With r2SCAN+rVV10, we obtain for the etch step CCl4(g) → CCl3 (near the surface, with no covalent bond to it) + Cl (on 2 In), where the CCl3 is held as a cation (CCl4 breaking its C-Cl bond) on bare (111) surface of cubic bixbyite In2O3 (1.78 nm² surface cell) (remark: so low a frequency is only rough) a lower bound on the transition state's imaginary frequency of 132 cm-1. With r2SCAN+rVV10, we obtain for the reaction Ga-N-H* + BCl3 → Ga-N-BCl2* + HCl (next cycle's ligand exchange; following N-H* + GaMe3 → N-GaMe2* + CH4 and then N-GaMe2* + NH3 → N-GaMe(NH2)* + CH4 and then N-GaMe(NH2)* + NH3 → N-Ga(NH2)2* + CH4; the grafted Ga is bonded to one N and one NH2 of the surface) on β-Si3N4(0001) with 6.0 NH2 and 6.0 NH per nm² (1.50 nm² cell) (remark: so low a frequency is only rough) a lower bound on the transition state's imaginary frequency of 154 cm-1. Calculations on the etch step (*Ge)2(*GeH)Ge(OH) + HF(g) + H2O(g) → (*Ge)(*GeH)GeF(OH) + *GeH + H2O(g) (HF breaking the Ge-Ge back bond, with H2O as the proton's relay) on Ge(100)-(2×1) saturated with coadsorbed OH and H (one of each per dimer, OH in a same-side arrangement along the row) (reactive Ge, pre-reaction bond lengths O 1.80, Ge 2.44, Ge 2.45, Ge 2.52 Å, 2.44 Å bond broken, 1.28 nm² supercell) with r2SCAN+rVV10 yield a lower bound on the transition state's imaginary frequency of 647 cm-1. With r2SCAN+rVV10, we obtain for the etch step NF3(g) → 2 F (each on 1 Al) + NF (on 2 Al and 2 O), with the surface's Al-O formed, and Al-O parted (NF3 breaking its N-F bond) on Al2O3 (amorphous, clean surface) (1.11 nm² surface cell) (remark: one patch of a glass that a learned potential made; so low a frequency is only rough) a lower bound on the transition state's imaginary frequency of 59 cm-1.